Relaxed structures from a DFT study of interstitial H near the interface of HfO2 on Si(001)

They can include metastable forms and reference structures, such as a clean host or a free molecule. Learned potentials proposed many of the starting structures, and made any amorphous part.

A periodic cell (H5Hf39O90Si104, charge -1), relaxed in r2SCAN:
238
Lattice="10.8885 0 0 0 10.8885 0 -0.3885 -0.5417 31.6355" pbc="T T T"
O 1.231 4.256 0.236
O 1.36 9.384 0.183
Si 7.645 8.402 0.397
Si 0.168 10.496 0.391
Si 5.379 10.739 0.442
Si 2.401 3.14 0.52
Si 0.013 5.31 0.592
Si 7.434 3.21 0.695
Si 5.812 5.002 0.704
Si 2.405 8.239 0.711
Si 1.226 1.366 1.642
Si 9.339 9.498 1.696
Si 6.541 1.381 1.843
Si 9.312 4.095 1.815
Si 3.97 4.141 1.932
Si 6.685 6.817 1.892
Si 3.937 9.536 1.884
Si 1.159 6.78 2.01
Si 8.021 0.015 3.1
Si 10.712 2.668 3.088
Si 2.545 0.064 3.152
Si 5.286 8.156 3.229
Si 10.636 8.188 3.214
Si 5.219 2.693 3.28
Si 2.603 5.475 3.293
Si 8.064 5.489 3.259
Si 9.363 1.355 4.511
Si 1.184 4.043 4.514
Si 6.673 9.548 4.52
Si 1.163 9.569 4.515
Si 3.871 1.347 4.617
Si 6.638 4.097 4.559
Si 3.924 6.84 4.634
Si 9.377 6.827 4.64
Si 5.288 -0.014 5.907
Si 10.7 0.01 5.908
Si 2.518 2.723 5.941
Si 8.006 2.717 5.893
Si 5.282 5.445 5.949
Si 10.754 5.425 5.917
Si 2.519 8.205 5.916
Si 7.988 8.194 5.936
Si 1.163 1.361 7.286
Si 6.64 1.357 7.275
Si 3.901 4.081 7.299
Si 9.368 4.077 7.26
Si 1.2 6.801 7.294
Si 6.638 6.823 7.289
Si 3.912 9.53 7.27
Si 9.354 9.537 7.298
Si 2.548 0.002 8.614
Si 5.272 2.71 8.646
Si 10.708 2.726 8.643
Si 8.014 5.451 8.609
Si 5.252 8.159 8.64
Si 10.707 8.157 8.649
Si 7.986 -0.003 8.663
Si 2.554 5.444 8.675
Si 3.884 1.345 10.002
Si 9.358 1.371 10.006
Si 1.177 4.068 10.028
Si 6.655 4.103 9.967
Si 3.931 6.798 10.031
Si 9.353 6.78 10.016
Si 1.21 9.523 9.98
Si 6.599 9.513 10.014
Si -0.137 0.009 11.331
Si 8.01 2.767 11.337
Si 5.22 -0.018 11.374
Si 2.537 2.696 11.389
Si 5.3 5.415 11.371
Si 10.716 5.43 11.399
Si 7.939 8.107 11.356
Si 2.555 8.168 11.36
Si 6.577 1.443 12.621
Si 9.35 9.51 12.583
Si 3.932 4.05 12.721
Si 1.235 6.787 12.722
Si 1.187 1.339 12.788
Si 9.357 4.074 12.786
Si 6.617 6.744 12.803
Si 3.875 9.5 12.783
Si 7.98 0.058 13.806
Si 10.679 8.158 13.957
Si 5.264 2.707 14.128
Si 2.639 5.427 14.092
Si 5.208 8.096 14.138
Si 2.532 -0.021 14.188
Si -0.137 2.738 14.163
Si 7.988 5.38 14.202
Si 6.675 9.603 15.145
Si 9.233 1.328 15.303
Si 9.46 6.772 15.412
Si 1.11 9.426 15.43
Si 1.304 4.101 15.509
Si 3.955 1.311 15.556
Si 6.587 4.03 15.605
Si 3.914 6.733 15.639
Si 8.094 8.343 16.43
Si 10.312 10.601 16.559
Si 5.541 -0.013 16.745
Si 0.328 5.867 16.722
Si 1.973 7.624 16.66
Si 7.673 2.298 16.788
Si 2.897 2.961 16.884
Si 5.132 5.205 17.104
O 9.163 9.484 17.189
O 6.624 1.113 17.318
O 6.951 7.646 17.309
O 4.015 4.019 17.552
O 4.987 9.889 17.944
O 10.57 0.417 18.02
H 8.368 2.84 17.982
H 2.156 8.057 18.063
O -0.022 5.403 18.227
O 2.327 2.31 18.266
O 5.723 5.749 18.53
Hf 5.971 7.98 19.044
Hf 9.216 10.214 19.312
O 7.72 8.95 19.389
Hf 0.989 1.381 19.463
O 1.666 10.278 19.524
O 3.903 7.875 19.564
Hf 3.67 9.986 19.696
O 10.559 2.816 19.772
O 8.565 6.118 19.834
O 8.068 0.88 19.879
O 4.321 1.048 19.915
O 5.968 2.995 20.034
Hf 10.103 4.832 19.973
Hf 3.93 3.154 20.22
O 10.113 8.721 20.29
O 2.47 4.54 20.478
Hf 6.829 4.933 20.46
O 5.494 9.709 20.598
O 8.499 3.749 20.671
O 10.478 0.355 20.775
Hf 6.232 0.886 20.776
O 6.518 7.108 20.751
O 4.807 5.043 21.048
O 2.077 1.95 21.062
Hf 3.326 6.603 21.134
Hf 8.387 7.835 21.18
Hf 9.203 1.978 21.393
O 0.338 5.252 21.54
Hf 0.852 9.552 21.473
O 1.514 7.619 21.567
O 2.946 10.042 21.619
O 7.646 9.852 21.864
O 7.305 1.911 22.194
O 4.031 2.863 22.237
Hf 1.655 3.793 22.296
O 4.417 7.657 22.317
O 9.131 6.32 22.408
O 6.895 4.908 22.5
O 5.228 0.435 22.63
O -0.228 2.801 22.555
Hf 5.713 9.092 22.745
Hf 3.183 0.83 22.753
O 10.187 8.708 22.836
O 3.021 5.431 22.918
Hf 0.151 6.733 23.007
O 1.081 -0.255 23.238
Hf 5 4.522 23.22
O 7.425 7.939 23.245
O 9.231 0.739 23.387
O 2.036 2.238 23.68
Hf 8.631 9.724 23.732
Hf 7.845 5.978 24.03
Hf 0.206 1.458 24.097
Hf 6.805 1.469 24.122
O 0.855 5.016 24.061
O 1.625 7.715 24.33
O 5.918 3.204 24.396
O 6.698 10.336 24.395
O 3.297 -0.269 24.502
O 5.734 5.975 24.504
O 4.982 8.582 24.74
O 9.926 6.622 24.839
Hf 2.603 5.98 24.948
O 3.66 4.242 25.054
O 8.538 4.378 25.215
Hf 1.66 9.541 25.288
O 0.262 2.834 25.548
O 5.176 1.287 25.61
O 8.879 9.581 25.707
O 0.726 0.357 25.779
O 8.022 1.499 25.759
Hf 10.503 4.769 25.82
O 7.648 7.023 25.836
Hf 4.783 10.248 25.91
Hf 5.671 7.237 26.091
Hf 4.426 2.99 26.345
O 1.407 5.635 26.538
O 3.65 6.83 26.467
Hf 9.411 7.69 26.611
O 0.357 8.655 26.745
O 3.062 9.462 26.795
Hf 7.829 3.28 26.904
O 5.956 4.182 26.876
O 6.241 9.184 27.033
Hf 8.041 -0.158 27.303
O 2.585 2.64 27.284
Hf 0.512 1.796 27.365
O 9.799 3.329 27.388
O 9.862 5.925 27.505
O 9.852 0.45 27.852
O 4.512 0.283 27.954
O 7.117 1.674 28.005
Hf 2.305 6.609 28.122
O 6.127 6.735 28.097
O 8.897 8.864 28.221
O 1.455 0.171 28.553
O 3.718 5.265 28.595
O 7.799 4.351 28.724
Hf -0.054 9.68 28.689
O 4.774 2.929 28.767
Hf 3.144 9.896 28.823
Hf 5.856 4.889 28.868
O 0.667 2.902 29.046
O 1.667 8.42 29.011
Hf 2.59 3.576 29.114
O 6.966 -0.459 29.185
Hf 10.091 4.458 29.194
O 1.278 5.281 29.194
Hf 6.404 8.467 29.166
Hf 5.663 1.147 29.275
O 4.432 8.452 29.292
H 9.418 3.109 30.323
O 7.476 7.359 30.513
O 10.209 10.207 30.508
O 4.447 -0.017 30.664
O 2.828 2.451 30.763
O 5.319 4.896 30.788
H 7.175 2.296 30.853
O 9.964 5.51 30.915
H 2.664 7.002 31.2
O 6.122 9.06 31.627

A periodic cell (H5Hf39O90Si104, charge -1), relaxed in r2SCAN:
238
Lattice="10.8885 0 0 0 10.8885 0 -0.3885 -0.5417 31.6355" pbc="T T T"
O 1.381 4.399 0.16
O 1.391 9.352 0.176
H 10.605 2.264 0.428
Si 7.624 8.353 0.386
Si 0.15 10.406 0.37
Si 5.354 10.689 0.438
Si 2.392 3.124 0.484
Si 0.041 5.244 0.622
Si 7.466 3.182 0.729
Si 5.82 4.947 0.731
Si 2.442 8.226 0.734
Si 0.827 1.551 1.309
Si 9.329 9.43 1.698
Si 6.554 1.33 1.825
Si 9.351 4.039 1.87
Si 3.973 4.054 1.934
Si 6.678 6.78 1.898
Si 3.927 9.542 1.94
Si 1.156 6.769 1.999
Si 8.032 -0.031 3.095
Si 2.483 0.13 3.075
Si 10.716 2.639 3.162
Si 5.293 8.13 3.23
Si 10.653 8.166 3.237
Si 5.231 2.625 3.292
Si 2.602 5.425 3.269
Si 8.085 5.478 3.255
Si 9.372 1.297 4.535
Si 1.221 3.999 4.544
Si 6.66 4.056 4.544
Si 6.691 9.508 4.529
Si 1.224 9.565 4.487
Si 3.874 1.256 4.606
Si 3.928 6.796 4.618
Si 9.403 6.792 4.655
Si 5.315 -0.046 5.92
Si 10.733 -0.044 5.906
Si 2.569 2.67 5.944
Si 8.019 2.677 5.899
Si 5.297 5.403 5.935
Si 10.781 5.386 5.931
Si 2.525 8.167 5.904
Si 8.014 8.161 5.944
Si 1.185 1.326 7.281
Si 6.664 1.318 7.29
Si 3.93 4.041 7.303
Si 9.387 4.037 7.262
Si 1.227 6.767 7.302
Si 6.653 6.786 7.281
Si 3.93 9.486 7.262
Si 9.383 9.502 7.306
Si 2.57 -0.034 8.609
Si 10.733 2.691 8.645
Si 8.033 5.417 8.606
Si 5.271 8.123 8.637
Si 8.019 -0.033 8.672
Si 5.299 2.676 8.656
Si 2.58 5.406 8.677
Si 10.733 8.121 8.657
Si 3.903 1.311 10.002
Si 9.387 1.341 10.016
Si 1.2 4.035 10.031
Si 6.679 4.072 9.973
Si 9.373 6.746 10.016
Si 3.954 6.765 10.034
Si 1.234 9.493 9.984
Si 6.621 9.481 10.011
Si -0.109 -0.019 11.339
Si 8.036 2.74 11.344
Si 5.244 -0.047 11.374
Si 2.56 2.665 11.392
Si 5.324 5.386 11.376
Si 10.739 5.401 11.4
Si 2.581 8.14 11.363
Si 7.962 8.078 11.355
Si 6.597 1.417 12.624
Si 9.37 9.484 12.584
Si 3.953 4.022 12.724
Si 1.256 6.762 12.724
Si 1.212 1.313 12.795
Si 9.382 4.05 12.792
Si 6.64 6.719 12.805
Si 3.899 9.475 12.787
Si 8.001 0.034 13.807
Si 10.702 8.139 13.959
Si 5.285 2.684 14.134
Si 2.659 5.403 14.094
Si 5.234 8.073 14.141
Si 2.559 -0.042 14.194
Si -0.111 2.715 14.168
Si 8.011 5.359 14.206
Si 6.696 9.583 15.153
Si 9.253 1.309 15.301
Si 9.482 6.756 15.413
Si 1.133 9.409 15.433
Si 1.324 4.082 15.518
Si 3.976 1.293 15.568
Si 6.608 4.012 15.609
Si 3.934 6.713 15.64
Si 8.124 8.331 16.435
Si 10.337 10.591 16.56
Si 0.349 5.855 16.722
Si 1.995 7.608 16.663
Si 5.566 -0.026 16.752
Si 7.696 2.281 16.789
Si 2.921 2.951 16.893
Si 5.152 5.192 17.106
O 9.188 9.475 17.203
O 6.652 1.094 17.332
O 6.989 7.637 17.329
O 4.04 4.007 17.575
O 10.59 0.421 18.023
H 8.396 2.824 17.979
O 5.013 9.88 17.965
H 2.175 8.038 18.067
O -0.009 5.407 18.233
O 2.352 2.314 18.288
O 5.738 5.748 18.535
Hf 5.976 7.991 19.03
Hf 9.225 10.229 19.307
O 7.713 8.981 19.401
Hf 0.995 1.393 19.463
O 1.674 10.29 19.54
O 3.911 7.884 19.578
Hf 3.679 9.995 19.706
O 10.573 2.834 19.785
O 8.576 6.144 19.841
O 8.085 0.898 19.883
O 4.333 1.057 19.928
O 5.975 3.01 20.035
Hf 10.112 4.854 19.974
Hf 3.941 3.165 20.208
O 10.112 8.741 20.3
Hf 6.829 4.951 20.446
O 2.479 4.553 20.482
O 5.487 9.722 20.627
O 8.504 3.772 20.665
O 6.517 7.122 20.742
O 10.485 0.373 20.782
Hf 6.249 0.888 20.778
O 2.085 1.963 21.07
O 4.813 5.058 21.052
Hf 3.34 6.616 21.14
Hf 8.38 7.85 21.171
Hf 9.211 2.003 21.39
O 0.349 5.278 21.543
Hf 0.859 9.578 21.479
O 1.522 7.644 21.573
O 2.952 10.067 21.635
O 7.628 9.902 21.877
O 7.31 1.934 22.19
O 4.042 2.881 22.241
Hf 1.664 3.81 22.288
O 4.422 7.669 22.332
O 9.139 6.351 22.408
O 6.899 4.943 22.494
O 5.238 0.47 22.645
O -0.221 2.826 22.561
Hf 3.194 0.865 22.749
O 10.189 8.739 22.847
Hf 5.699 9.118 22.763
O 3.034 5.434 22.933
Hf 0.162 6.766 23
Hf 5.016 4.533 23.23
O 7.419 7.967 23.236
O 1.078 -0.237 23.258
O 9.234 0.774 23.393
O 2.041 2.263 23.686
Hf 8.626 9.764 23.713
Hf 7.839 6.009 24.016
Hf 0.213 1.484 24.1
Hf 6.783 1.492 24.106
O 0.864 5.041 24.058
O 1.641 7.735 24.338
O 5.983 3.25 24.397
O 6.687 10.358 24.418
O 3.303 -0.244 24.497
O 5.728 6.003 24.51
O 9.932 6.655 24.829
O 4.968 8.608 24.759
Hf 2.619 5.995 24.954
O 3.669 4.247 25.104
O 8.547 4.422 25.212
Hf 1.663 9.578 25.276
O 5.134 1.342 25.612
O 0.26 2.864 25.551
O 8.875 9.625 25.695
O 0.727 0.399 25.803
O 7.999 1.521 25.763
Hf 10.519 4.806 25.774
O 7.65 7.054 25.828
Hf 4.769 10.283 25.921
Hf 5.677 7.267 26.102
Hf 4.387 3.002 26.435
O 1.411 5.678 26.542
O 3.664 6.848 26.481
Hf 9.404 7.772 26.564
O 0.353 8.69 26.721
O 3.045 9.51 26.8
Hf 7.802 3.293 26.861
O 5.95 4.202 26.894
O 6.228 9.211 27.046
Hf 8.007 -0.135 27.315
Hf 0.482 1.832 27.382
O 2.508 2.708 27.36
O 9.779 3.39 27.359
O 9.881 5.995 27.501
O 9.816 0.502 27.867
O 4.491 0.332 27.962
O 7.093 1.7 28.017
Hf 2.353 6.693 28.124
O 6.129 6.74 28.109
O 8.876 8.898 28.189
O 1.428 0.227 28.567
O 4.752 2.962 28.749
O 7.832 4.328 28.748
O 3.685 5.302 28.68
Hf -0.064 9.708 28.663
Hf 5.862 4.898 28.895
Hf 3.129 9.948 28.859
Hf 10.091 4.643 29.03
O 1.651 8.473 28.999
O 0.527 2.989 29.102
O 6.932 -0.439 29.192
Hf 2.497 3.648 29.172
O 1.195 5.395 29.153
O 4.37 8.426 29.211
Hf 6.363 8.481 29.196
Hf 5.642 1.176 29.301
O 7.473 7.333 30.486
O 10.161 10.051 30.474
O 4.415 -0.065 30.639
O 2.821 2.428 30.71
O 5.361 4.85 30.804
H 7.238 2.303 30.871
O 9.783 5.176 30.907
H 2.7 6.985 31.219
O 6.081 9 31.557

A periodic cell (H5Hf39O90Si104, charge -1), relaxed in r2SCAN:
238
Lattice="10.8885 0 0 0 10.8885 0 -0.3885 -0.5417 31.6355" pbc="T T T"
O 1.073 3.83 0.185
O 1.257 9.284 0.225
Si 2.389 2.799 0.26
Si 7.577 8.326 0.36
Si 5.324 10.686 0.441
Si 0.151 10.48 0.483
Si 0.009 4.981 0.618
Si 7.416 3.102 0.745
Si 5.768 4.87 0.701
Si 2.352 8.162 0.688
Si 9.286 9.399 1.671
Si 1.188 1.277 1.83
Si 3.902 3.875 1.813
Si 6.527 1.259 1.863
Si 9.281 3.935 1.935
Si 1.149 6.59 1.917
Si 6.638 6.711 1.86
Si 3.88 9.454 1.883
Si 10.611 8.024 3.142
Si 7.987 10.769 3.119
Si 10.646 2.509 3.225
Si 2.584 5.27 3.207
Si 5.24 8.046 3.209
Si 2.493 10.809 3.227
Si 5.178 2.572 3.273
Si 8.009 5.397 3.27
Si 1.156 3.933 4.535
Si 1.12 9.389 4.516
Si 6.625 9.428 4.525
Si 3.85 1.227 4.637
Si 9.284 1.211 4.586
Si 6.593 3.978 4.559
Si 3.871 6.681 4.575
Si 9.356 6.72 4.63
Si 7.946 2.607 5.926
Si 5.242 5.337 5.936
Si 10.731 5.326 5.923
Si 2.488 8.044 5.905
Si 7.967 8.089 5.931
Si 5.264 10.765 5.928
Si 10.671 10.751 5.917
Si 2.5 2.617 5.952
Si 1.137 1.245 7.278
Si 6.597 1.254 7.31
Si 3.874 3.983 7.31
Si 9.339 3.974 7.259
Si 1.172 6.688 7.316
Si 6.609 6.718 7.276
Si 3.876 9.404 7.255
Si 9.322 9.425 7.317
Si 2.53 -0.102 8.607
Si 10.691 2.629 8.637
Si 7.992 5.359 8.606
Si 5.235 8.064 8.634
Si 7.968 -0.093 8.679
Si 5.242 2.622 8.668
Si 2.535 5.345 8.691
Si 10.689 8.061 8.664
Si 3.856 1.254 10.006
Si 9.343 1.291 10.013
Si 1.156 3.974 10.034
Si 6.636 4.022 9.974
Si 3.914 6.714 10.035
Si 9.33 6.691 10.02
Si 1.191 9.44 9.987
Si 6.576 9.426 10.018
Si 10.745 -0.06 11.338
Si 8.003 2.7 11.343
Si 5.21 -0.089 11.377
Si 2.523 2.615 11.396
Si 5.291 5.346 11.378
Si 10.705 5.355 11.401
Si 7.929 8.034 11.358
Si 2.55 8.1 11.364
Si 6.566 1.381 12.623
Si 9.338 9.446 12.584
Si 3.919 3.983 12.721
Si 1.224 6.726 12.721
Si 1.178 1.273 12.8
Si 9.349 4.014 12.795
Si 6.609 6.683 12.808
Si 3.868 9.439 12.791
Si 7.979 0.006 13.806
Si 10.682 8.113 13.96
Si 5.265 2.661 14.132
Si 2.636 5.377 14.088
Si 5.213 8.049 14.145
Si 2.536 -0.07 14.199
Si -0.135 2.688 14.168
Si 7.989 5.336 14.208
Si 6.677 9.563 15.156
Si 9.233 1.285 15.299
Si 9.459 6.739 15.415
Si 1.111 9.388 15.439
Si 1.302 4.064 15.512
Si 3.957 1.277 15.565
Si 6.585 3.998 15.61
Si 3.912 6.691 15.634
Si 8.117 8.326 16.444
Si 10.324 10.582 16.571
Si 5.556 -0.029 16.748
Si 0.331 5.84 16.716
Si 1.978 7.587 16.663
Si 7.685 2.273 16.782
Si 2.909 2.946 16.881
Si 5.137 5.189 17.111
O 9.178 9.47 17.209
O 6.642 1.089 17.328
O 6.979 7.631 17.334
O 4.026 3.999 17.572
O 10.58 0.424 18.027
H 8.393 2.82 17.966
O 5.008 9.887 17.967
H 2.167 8.005 18.071
O -0.022 5.41 18.231
O 2.323 2.316 18.264
O 5.714 5.758 18.536
Hf 5.973 8.018 19.029
Hf 9.211 10.263 19.324
O 7.708 9.005 19.39
Hf 0.987 1.426 19.469
O 1.683 10.328 19.548
O 3.916 7.934 19.582
Hf 3.691 10.046 19.719
O 10.564 2.867 19.78
O 8.578 6.175 19.846
O 8.078 0.947 19.887
O 4.339 1.109 19.913
O 5.981 3.053 20.047
Hf 10.115 4.889 19.987
Hf 3.943 3.215 20.215
O 10.113 8.78 20.31
O 2.492 4.608 20.475
Hf 6.838 4.989 20.465
O 5.505 9.781 20.633
O 8.508 3.81 20.679
O 6.519 7.156 20.742
O 10.483 0.411 20.787
Hf 6.245 0.956 20.786
O 2.091 2.018 21.062
O 4.825 5.107 21.067
Hf 3.355 6.675 21.15
Hf 8.382 7.891 21.173
Hf 9.214 2.042 21.398
O 0.364 5.336 21.542
Hf 0.873 9.633 21.485
O 1.542 7.7 21.573
O 2.968 10.116 21.644
O 7.681 9.932 21.856
O 7.313 1.984 22.208
O 4.044 2.938 22.24
Hf 1.679 3.873 22.287
O 4.442 7.729 22.34
O 9.162 6.407 22.416
O -0.212 2.89 22.545
O 6.917 4.975 22.515
O 5.238 0.516 22.652
Hf 3.193 0.915 22.766
Hf 5.726 9.182 22.76
O 3.041 5.505 22.93
O 10.235 8.802 22.861
Hf 0.186 6.832 23.002
O 1.106 -0.146 23.24
Hf 5.015 4.601 23.233
O 7.442 8.019 23.232
O 9.248 0.832 23.39
O 2.054 2.339 23.687
Hf 8.658 9.814 23.715
Hf 7.869 6.07 24.026
Hf 6.82 1.536 24.135
Hf 0.22 1.561 24.092
O 0.887 5.121 24.064
O 1.658 7.824 24.341
O 5.903 3.264 24.423
O 6.75 10.414 24.377
O 3.304 -0.155 24.537
O 5.771 6.068 24.505
O 9.968 6.744 24.844
O 5.005 8.695 24.759
Hf 2.638 6.091 24.966
O 3.703 4.365 25.089
O 8.586 4.492 25.222
Hf 1.661 9.651 25.308
O 0.274 2.952 25.528
O 5.233 1.345 25.671
O 8.904 9.707 25.712
O 0.712 0.473 25.785
O 8.046 1.601 25.775
Hf 10.564 4.905 25.783
O 7.694 7.141 25.826
Hf 4.75 10.328 25.965
Hf 5.722 7.337 26.088
Hf 4.492 3.084 26.354
O 3.697 6.971 26.461
O 1.462 5.77 26.568
Hf 9.446 7.862 26.592
O 0.388 8.777 26.762
O 3.031 9.583 26.84
Hf 7.877 3.375 26.889
O 6.041 4.304 26.86
O 6.241 9.276 27.061
Hf 8.05 -0.053 27.332
Hf 0.56 1.927 27.349
O 2.593 2.759 27.255
O 9.854 3.491 27.372
O 9.918 6.09 27.512
O 9.843 0.615 27.89
O 4.506 0.385 28.003
O 7.143 1.774 28.04
O 6.169 6.827 28.091
Hf 2.438 6.877 28.145
O 8.936 9.007 28.228
O 1.452 0.332 28.512
O 4.812 3.054 28.643
O 7.887 4.403 28.744
O 3.777 5.474 28.654
Hf -0.065 9.842 28.742
Hf 5.932 4.974 28.877
Hf 3.113 10.076 28.922
O 0.658 3.113 29.043
Hf 2.61 3.815 29.045
Hf 10.209 4.733 29.027
O 1.634 8.614 29.074
O 6.93 -0.378 29.203
O 1.269 5.554 29.169
O 4.296 8.448 29.153
Hf 6.301 8.549 29.188
Hf 5.677 1.267 29.293
O 7.425 7.352 30.448
O 4.428 -0.021 30.65
O 10.27 10.311 30.582
O 3.005 2.958 30.718
O 5.441 4.809 30.783
H 7.247 2.205 30.897
O 9.809 5.049 30.927
H 1.899 0.991 31.052
H 2.63 7.013 31.136
O 6.019 8.976 31.545

A periodic cell (H5Hf39O90Si104, net moment 1 μB), relaxed in r2SCAN:
238
Lattice="10.8885 0 0 0 10.8885 0 -0.3885 -0.5417 31.6355" pbc="T T T"
O 1.316 9.34 0.165
O 1.159 4.129 0.275
Si 7.623 8.375 0.381
Si 0.151 10.476 0.401
Si 5.332 10.689 0.426
Si 2.39 3.072 0.535
Si 7.4 3.193 0.748
Si 5.796 4.997 0.71
Si 10.848 5.184 0.657
Si 2.375 8.206 0.688
Si 1.225 1.311 1.677
Si 9.314 9.473 1.688
Si 6.53 1.318 1.82
Si 9.267 4.015 1.921
Si 3.955 4.113 1.918
Si 6.683 6.796 1.899
Si 3.908 9.488 1.884
Si 1.125 6.737 1.974
Si 8.006 -0.023 3.105
Si 10.711 2.604 3.138
Si 2.538 0.013 3.175
Si 5.27 8.123 3.232
Si 10.617 8.151 3.199
Si 5.219 2.67 3.258
Si 2.575 5.441 3.277
Si 8.037 5.474 3.296
Si 9.344 1.303 4.538
Si 1.176 4.013 4.529
Si 1.145 9.521 4.52
Si 6.655 9.517 4.527
Si 3.872 1.317 4.613
Si 6.619 4.064 4.571
Si 3.901 6.802 4.627
Si 9.373 6.807 4.655
Si 5.282 -0.038 5.916
Si 10.687 -0.038 5.923
Si 2.519 2.694 5.946
Si 7.994 2.687 5.905
Si 10.747 5.399 5.928
Si 2.507 8.168 5.922
Si 7.977 8.17 5.946
Si 5.259 5.412 5.954
Si 1.155 1.33 7.285
Si 6.631 1.331 7.29
Si 3.889 4.052 7.314
Si 9.357 4.051 7.267
Si 1.192 6.773 7.308
Si 6.623 6.795 7.29
Si 3.9 9.504 7.272
Si 9.34 9.505 7.318
Si 2.54 -0.023 8.62
Si 10.703 2.701 8.646
Si 8.003 5.427 8.614
Si 5.244 8.136 8.643
Si 7.979 -0.025 8.678
Si 5.265 2.686 8.66
Si 2.546 5.419 8.688
Si 10.7 8.129 8.664
Si 3.875 1.322 10.011
Si 9.353 1.353 10.016
Si 1.168 4.045 10.037
Si 6.648 4.083 9.978
Si 3.924 6.778 10.04
Si 9.342 6.755 10.025
Si 1.202 9.502 9.99
Si 6.589 9.491 10.023
Si 10.747 -0.007 11.341
Si 8.007 2.751 11.348
Si 5.214 -0.036 11.384
Si 2.531 2.677 11.398
Si 5.294 5.398 11.381
Si 10.709 5.41 11.409
Si 7.933 8.089 11.364
Si 2.551 8.152 11.369
Si 6.57 1.428 12.63
Si 9.343 9.495 12.59
Si 3.926 4.034 12.73
Si 1.229 6.771 12.73
Si 1.183 1.324 12.799
Si 9.353 4.06 12.799
Si 6.612 6.729 12.812
Si 3.87 9.485 12.795
Si 7.976 0.045 13.814
Si 10.677 8.149 13.964
Si 5.26 2.696 14.139
Si 2.635 5.415 14.101
Si 5.207 8.084 14.148
Si 2.531 -0.03 14.2
Si -0.138 2.726 14.175
Si 7.984 5.37 14.212
Si 6.671 9.594 15.158
Si 9.229 1.32 15.309
Si 9.457 6.767 15.419
Si 1.107 9.419 15.438
Si 1.301 4.093 15.523
Si 3.952 1.304 15.572
Si 6.584 4.023 15.615
Si 3.911 6.724 15.648
Si 8.1 8.342 16.441
Si 10.313 10.601 16.567
Si 0.326 5.866 16.726
Si 1.971 7.619 16.669
Si 5.543 -0.015 16.757
Si 7.672 2.292 16.796
Si 2.9 2.962 16.899
Si 5.133 5.204 17.115
O 9.165 9.485 17.207
O 6.627 1.107 17.336
O 6.964 7.649 17.333
O 4.019 4.018 17.581
O 10.572 0.427 18.029
H 8.372 2.837 17.985
O 4.992 9.89 17.969
H 2.153 8.051 18.073
O -0.029 5.415 18.236
O 2.336 2.323 18.294
O 5.722 5.757 18.542
Hf 5.963 8 19.042
Hf 9.211 10.233 19.317
O 7.704 8.98 19.41
Hf 0.979 1.398 19.469
O 1.659 10.296 19.546
O 3.897 7.892 19.583
Hf 3.664 10.002 19.71
O 10.557 2.839 19.791
O 8.067 0.901 19.892
O 4.313 1.066 19.935
O 8.562 6.149 19.853
O 5.959 3.016 20.039
Hf 10.099 4.859 19.978
Hf 3.923 3.173 20.206
O 10.101 8.745 20.309
O 2.466 4.562 20.487
Hf 6.816 4.958 20.454
O 5.478 9.733 20.628
O 8.489 3.776 20.667
O 10.47 0.379 20.791
Hf 6.228 0.907 20.781
O 6.504 7.131 20.757
O 2.07 1.972 21.074
O 4.801 5.064 21.058
Hf 3.324 6.623 21.142
Hf 8.372 7.853 21.182
Hf 9.194 2.01 21.391
Hf 0.846 9.582 21.483
O 0.334 5.28 21.551
O 1.508 7.648 21.582
O 2.939 10.072 21.639
O 7.624 9.892 21.889
O 7.296 1.945 22.197
O 4.03 2.887 22.241
Hf 1.651 3.814 22.29
O 4.408 7.674 22.337
O 9.127 6.351 22.424
O 6.888 4.939 22.505
O -0.236 2.829 22.565
O 5.231 0.474 22.651
Hf 3.186 0.87 22.75
Hf 5.693 9.117 22.757
O 3.02 5.444 22.935
O 10.177 8.74 22.858
Hf 0.15 6.77 23.007
Hf 4.999 4.536 23.225
O 1.065 -0.238 23.265
O 7.408 7.965 23.256
O 9.21 0.776 23.412
O 2.031 2.265 23.689
Hf 8.614 9.759 23.729
Hf 7.83 6.009 24.028
Hf 0.2 1.485 24.095
Hf 6.781 1.491 24.112
O 0.854 5.047 24.069
O 1.628 7.74 24.347
O 5.942 3.24 24.416
O 6.674 10.36 24.427
O 3.297 -0.244 24.501
O 5.725 5.995 24.521
O 4.968 8.598 24.76
O 9.929 6.66 24.851
Hf 2.606 6.005 24.955
O 3.655 4.257 25.086
O 8.539 4.419 25.231
Hf 1.655 9.583 25.274
O 0.247 2.867 25.548
O 5.14 1.326 25.617
O 8.856 9.619 25.72
O 0.722 0.404 25.799
O 7.986 1.519 25.787
Hf 10.512 4.809 25.781
O 7.65 7.048 25.85
Hf 4.774 10.273 25.912
Hf 5.673 7.26 26.102
Hf 4.4 3.01 26.386
O 3.656 6.848 26.487
O 1.407 5.672 26.557
Hf 9.405 7.773 26.586
O 0.345 8.712 26.739
O 3.046 9.498 26.798
Hf 7.807 3.288 26.88
O 5.95 4.191 26.906
O 6.227 9.203 27.061
Hf 8.011 -0.131 27.332
O 2.535 2.691 27.331
Hf 0.496 1.831 27.362
O 9.784 3.384 27.377
O 9.892 5.992 27.531
O 9.826 0.505 27.871
O 4.497 0.321 27.964
O 7.101 1.702 28.052
Hf 2.344 6.68 28.128
O 6.124 6.734 28.113
O 8.9 8.906 28.228
O 1.438 0.226 28.556
O 3.69 5.292 28.653
Hf -0.066 9.725 28.693
O 4.743 2.956 28.789
O 7.824 4.328 28.766
Hf 3.122 9.936 28.831
Hf 5.862 4.896 28.895
Hf 10.114 4.624 29.04
O 1.636 8.47 29.013
O 0.575 2.984 29.079
Hf 2.541 3.622 29.146
O 6.93 -0.448 29.211
O 1.22 5.373 29.195
O 4.362 8.419 29.232
Hf 6.348 8.477 29.184
Hf 5.632 1.167 29.303
H 9.53 2.006 30.206
H 8.874 2.351 30.311
O 7.478 7.352 30.491
O 10.212 10.251 30.52
O 4.392 -0.061 30.647
O 2.777 2.435 30.746
O 5.314 4.925 30.803
O 9.777 5.148 30.923
H 2.643 6.989 31.17
O 6.063 9.002 31.577
